Simulation summary

Calculations on Al(CH3CH(CH2)CH3)2(MeCp) adsorbed on Al-terminated D023-ZrAl3(110) with detailed balance with unit sticking on optB88-vdW//rev-vdW-DF2 (remark: the same calculation in rev-vdW-DF2 missed its lab check on binding energies) yield a log10 of the rate constant for desorption in s⁻¹ at 200 °C of 4.9, a log10 of the rate constant for desorption in s⁻¹ at 300 °C of 7.4 and a log10 of the rate constant for desorption in s⁻¹ at 400 °C of 9.2. Calculations on adsorbed CH3N(CH3)CH2CHNCH3 on Al-terminated Ni2Al3(10-11) with detailed balance with unit sticking on optB88-vdW//rev-vdW-DF2 (remark: the same calculation in rev-vdW-DF2 missed its lab check on binding energies) yield a log10 of the rate constant for desorption in s⁻¹ at 200 °C of -13.1, a log10 of the rate constant for desorption in s⁻¹ at 300 °C of -7.4 and a log10 of the rate constant for desorption in s⁻¹ at 400 °C of -3.4. Calculations on RuF5(ads) on RuAl(110) with Al/Ru termination with detailed balance with unit sticking on optB88-vdW//rev-vdW-DF2 (remark: the same calculation in rev-vdW-DF2 missed its lab check on binding energies) yield a log10 of the rate constant for desorption in s⁻¹ at 200 °C of -41.7, a log10 of the rate constant for desorption in s⁻¹ at 300 °C of -31.3 and a log10 of the rate constant for desorption in s⁻¹ at 400 °C of -24.0. Calculations on CH3CH(CH3)NC(CH3)NC(CH3)CH3 on the θ-CuAl2(101) surface terminated by Al and Cu with detailed balance with unit sticking on r2SCAN+rVV10//rev-vdW-DF2 (remark: the same calculation in rev-vdW-DF2 missed its lab check on binding energies) yield a log10 of the rate constant for desorption in s⁻¹ at 200 °C of -6.4, a log10 of the rate constant for desorption in s⁻¹ at 300 °C of -1.7 and a log10 of the rate constant for desorption in s⁻¹ at 400 °C of 1.5. Calculations on Cu(Me-amd) adsorbed on Al/Cu-terminated η2-CuAl(001) (axes b < c < a) (Me-amd: N,N'-dimethylacetamidinate) with detailed balance with unit sticking on rev-vdW-DF2 (remark: this method missed its lab check on binding energies) yield a log10 of the rate constant for desorption in s⁻¹ at 200 °C of -26.9, a log10 of the rate constant for desorption in s⁻¹ at 300 °C of -18.8 and a log10 of the rate constant for desorption in s⁻¹ at 400 °C of -13.1. With detailed balance with unit sticking on rev-vdW-DF2, we obtain for C2H6 adsorbed on Al-terminated NiAl(100) (remark: this method missed its lab check on binding energies) a log10 of the rate constant for desorption in s⁻¹ at 200 °C of 11.9, a log10 of the rate constant for desorption in s⁻¹ at 300 °C of 12.0 and a log10 of the rate constant for desorption in s⁻¹ at 400 °C of 12.1. Calculations on CH3CH2CHCH2_ads on rhodium (100) with detailed balance with unit sticking on optB88-vdW//rev-vdW-DF2 (remark: the same calculation in rev-vdW-DF2 missed its lab check on binding energies) yield a log10 of the rate constant for desorption in s⁻¹ at 200 °C of 1.2, a log10 of the rate constant for desorption in s⁻¹ at 300 °C of 4.0 and a log10 of the rate constant for desorption in s⁻¹ at 400 °C of 5.9. Calculations on N2 adsorbed on Si/Ti-terminated Ti5Si3(0001) with detailed balance with unit sticking on RPBE//rev-vdW-DF2 (remark: the same calculation in rev-vdW-DF2 missed its lab check on binding energies; the program warned about an electronic state) yield a log10 of the rate constant for desorption in s⁻¹ at 200 °C of 1.0, a log10 of the rate constant for desorption in s⁻¹ at 300 °C of 3.7 and a log10 of the rate constant for desorption in s⁻¹ at 400 °C of 5.6. With detailed balance with unit sticking on optB88-vdW//rev-vdW-DF2, we obtain for CH3CH(CH3)NCHCH3 adsorbed on Ni/Si-terminated NiSi(010) (axes b < a < c) (remark: the same calculation in rev-vdW-DF2 missed its lab check on binding energies) a log10 of the rate constant for desorption in s⁻¹ at 200 °C of -3.9, a log10 of the rate constant for desorption in s⁻¹ at 300 °C of 0.0 and a log10 of the rate constant for desorption in s⁻¹ at 400 °C of 2.8. Calculations on SiH3Br adsorbed on the Si-terminated HfSi(210) surface (b < c < a) with detailed balance with unit sticking on r2SCAN+rVV10//rev-vdW-DF2 (remark: the same calculation in rev-vdW-DF2 missed its lab check on binding energies; some starts fell apart, so it may be short-lived) yield a log10 of the rate constant for desorption in s⁻¹ at 200 °C of -2.7, a log10 of the rate constant for desorption in s⁻¹ at 300 °C of 0.7 and a log10 of the rate constant for desorption in s⁻¹ at 400 °C of 3.0.